| Formula | Symmetry | Case | Functional | Result |
|---|---|---|---|---|
| CdBe3Se4 | P21 | (40-1) surface | r²SCAN+rVV10 | surface energy σ 0.6 J/m² |
| Sr16Sn7WO32 | P2/m, #10 | - | r²SCANh | theoretical band gap 1.2 eV |
| CuGaSiSe4 | I-4, #82 | - | HSE06 | cell volume per atom 24 Å³/atom |
| Ga4SbAs3 | P-43m | - | r²SCAN+rVV10 | density 5.42 g/cm^3; ΔE vs. competing phases 29 meV/atom; cohesive energy Ec 3.37 eV atom⁻¹ |